Task: estimate the B3LYP-D4/C-PCM with no outer waters result for the aqueous species Co(NH3)4(H2O)2³⁺ (octahedral, singlet).
Answer: shortest bond length from Co to ammonia 1.931 Å, longest bond length from Co to ammonia 1.965 Å and cobalt–water bond length 1.981 Å

Q: What does RPBE give for Nb–vacancy pair on the Si sublattice in NbSi2 [P6_222, no. 180] (remark: not checked against measurements)?
A: The binding energy E_b (positive means attraction) for Si vacancy and Nb on Si's site is 1.44 eV.